Calculated properties

Calculations on a surface O atom (bonded to H and Si, and to Ga of the adsorbate; donating an H bond to O; level with the adsorbate-free surface's top heavy atom) beside intact adsorbed GaF3 on α-cristobalite SiO2(101) with 4.9 single silanols per nm² (coverage 0.61 per nm²) with r2SCAN ΔSCF on r2SCAN+rVV10 geometries (remark: its lab check passed, but had no case like this) yield a core-level O 1s binding energy (from the vacuum level of the adsorbate-free surface, calibrated to one measured line) of 540.21 eV, a core-level O 1s binding-energy shift (relative to the substrate's own line) of 2.24 eV, an initial-state part of the O 1s shift (relative to the substrate's own line) of 1.96 eV and a final-state (screening) part of the O 1s shift (relative to the substrate's own line) of 0.28 eV.